Relaxed structures from a DFT study of these cases:
- Sn in place of one Mo atom 0.1 Å below the Mo/Si-terminated tetragonal MoSi2(110) surface
- Sn in place of one Mo atom 2.3 Å below the Mo/Si-terminated tetragonal MoSi2(110) surface
- Sn in place of one Mo atom 4.6 Å below the Mo/Si-terminated tetragonal MoSi2(110) surface

They can include metastable forms, forms that only their symmetry keeps from distorting, and reference structures, such as a clean host or a free molecule. Many lattices were held, and may come from another functional. Learned potentials proposed many of the starting structures, and made any amorphous part.

A slab (17 Mo, 36 Si and 1 Sn atoms), relaxed in rev-vdW-DF2 with the first 18 atoms held:
54
Lattice="7.8727 0 0 -3.9298 6.8142 0 0 0 24.9" pbc="T T F"
Si -0.647 1.121 5.5
Mo 1.969 1.136 5.5
Si 4.585 1.15 5.5
Mo -1.965 3.407 5.5
Si 0.651 3.421 5.5
Si 3.292 3.393 5.5
Si -3.283 5.693 5.5
Si -0.642 5.664 5.5
Mo 1.974 5.678 5.5
Mo 0 0 7.773
Si 2.616 0.014 7.773
Si -1.318 2.286 7.773
Si 1.322 2.257 7.773
Mo 3.938 2.271 7.773
Si -2.612 4.529 7.773
Mo 0.004 4.543 7.773
Si 2.62 4.557 7.773
Si 1.327 6.8 7.773
Si -0.648 1.123 10.044
Mo 1.965 1.133 10.033
Mo -1.96 3.41 10.033
Si 0.653 3.42 10.049
Si 3.29 3.397 10.048
Si -3.283 5.691 10.049
Si -0.643 5.666 10.044
Mo 1.974 5.678 10.043
Si 4.587 1.147 10.052
Mo 0.003 0.001 12.313
Si 2.629 0.01 12.308
Si 1.325 2.268 12.306
Mo 3.94 2.27 12.292
Si 6.552 2.273 12.308
Mo 0.003 4.541 12.313
Si 5.251 4.532 12.306
Si 1.326 6.803 12.342
Si 2.625 4.551 12.362
Mo 1.98 1.146 14.535
Mo 5.896 3.404 14.535
Si 7.219 1.128 14.621
Si 4.572 1.174 14.607
Si 0.648 3.421 14.579
Si -3.28 5.697 14.579
Si -0.643 5.675 14.621
Mo 1.971 5.685 14.632
Si 3.315 3.354 14.666
Si 2.669 0.157 16.838
Si 1.149 2.23 16.79
Si 6.406 2.312 16.837
Mo -0.019 4.496 16.757
Si -2.5 4.666 16.79
Mo -3.875 6.812 16.757
Si 2.732 4.366 16.892
Si 1.538 6.436 17.115
Sn 4.343 1.576 18.591

A slab (17 Mo, 36 Si and 1 Sn atoms), relaxed in rev-vdW-DF2 with the first 18 atoms held:
54
Lattice="7.8727 0 0 -3.9298 6.8142 0 0 0 24.9" pbc="T T F"
Si -0.647 1.121 5.5
Mo 1.969 1.136 5.5
Si 4.585 1.15 5.5
Mo -1.965 3.407 5.5
Si 0.651 3.421 5.5
Si 3.292 3.393 5.5
Si -3.283 5.693 5.5
Si -0.642 5.664 5.5
Mo 1.974 5.678 5.5
Mo 0 0 7.773
Si 2.616 0.014 7.773
Si -1.318 2.286 7.773
Si 1.322 2.257 7.773
Mo 3.938 2.271 7.773
Si -2.612 4.529 7.773
Mo 0.004 4.543 7.773
Si 2.62 4.557 7.773
Si 1.327 6.8 7.773
Mo 1.975 1.139 10.047
Si 4.592 1.147 10.041
Mo -1.965 3.407 10.025
Si 0.65 3.415 10.041
Si 3.293 3.4 10.041
Si -0.648 5.667 10.041
Mo 1.968 5.675 10.047
Si -0.647 1.121 10.061
Si -3.283 5.693 10.061
Mo 0 0 12.338
Si 5.254 0.008 12.321
Si -1.334 2.313 12.312
Si 1.304 2.271 12.321
Mo 3.928 2.265 12.299
Si -2.595 4.501 12.313
Mo 0.015 4.549 12.299
Si 2.639 4.544 12.321
Si -1.311 6.806 12.321
Mo 1.939 1.118 14.546
Mo 2.004 5.696 14.546
Si 4.497 1.089 14.618
Si 3.195 3.347 14.619
Si 0.748 3.467 14.618
Si -0.554 5.725 14.618
Si -0.618 1.072 14.665
Si -3.311 5.742 14.665
Sn -1.965 3.407 15.222
Mo 3.898 2.248 16.797
Mo 0.045 4.567 16.797
Mo 0 0 16.852
Si 2.598 0.002 16.931
Si 1.301 2.25 16.93
Si 2.643 4.566 16.931
Si 1.346 6.813 16.931
Si 6.607 2.188 17.664
Si -2.66 4.629 17.663

A slab (17 Mo, 36 Si and 1 Sn atoms), relaxed in rev-vdW-DF2 with the first 18 atoms held:
54
Lattice="7.8727 0 0 -3.9298 6.8142 0 0 0 24.9" pbc="T T F"
Si -0.647 1.121 5.5
Mo 1.969 1.136 5.5
Si 4.585 1.15 5.5
Mo -1.965 3.407 5.5
Si 0.651 3.421 5.5
Si 3.292 3.393 5.5
Si -3.283 5.693 5.5
Si -0.642 5.664 5.5
Mo 1.974 5.678 5.5
Mo 0 0 7.773
Si 2.616 0.014 7.773
Si -1.318 2.286 7.773
Si 1.322 2.257 7.773
Mo 3.938 2.271 7.773
Si -2.612 4.529 7.773
Mo 0.004 4.543 7.773
Si 2.62 4.557 7.773
Si 1.327 6.8 7.773
Si 4.585 1.15 9.963
Si 3.292 3.393 9.963
Mo 1.962 1.131 10.058
Si 7.214 1.13 10.057
Mo -1.957 3.411 10.058
Si 0.663 3.413 10.057
Si -0.644 5.678 10.057
Mo 1.973 5.678 10.075
Si 4.591 5.678 10.057
Mo 0.018 4.55 12.346
Mo 3.929 6.806 12.346
Si 1.218 2.222 12.359
Si -1.215 2.32 12.359
Si -2.53 4.601 12.359
Si 2.58 4.626 12.383
Si 1.366 6.731 12.383
Si -1.396 6.756 12.359
Sn 3.938 2.271 12.614
Mo 1.994 1.15 14.617
Mo 5.883 3.392 14.617
Mo 1.973 5.678 14.646
Si -0.644 1.13 14.706
Si 0.647 3.412 14.706
Si -3.274 5.691 14.705
Si -0.652 5.665 14.706
Si 4.624 1.082 14.989
Si 3.252 3.46 14.989
Mo 0.027 0.016 16.817
Mo -0.024 4.526 16.817
Si 2.591 0.019 17.046
Si 1.315 2.233 17.046
Si -1.311 2.309 17.046
Mo 3.938 2.271 16.973
Si -2.588 4.523 17.045
Si 2.587 4.614 17.121
Si 1.36 6.742 17.121
